First-principles data

Compound, Symmetry, Theory, Theoretical bandgap [eV], experimental value
orthorhombic BaO6SrTi2, Pmm2, DFT-PBE, 1.84, "Ba0.5Sr0.5TiO3 (alloy, Pm-3m): optical gap = 3.05 eV (film, spin-coated at 5500 rpm on Si(100), annealed 850 C, reflectance Tauc plot)"
fluorite CeO2, -, RPBE, 1.78, band gap = 3.19 eV